Calculated properties

At the HSE06 level, AlGa₂PS₃ (Cm) shows a theoretical smallest direct gap of 2.225 eV.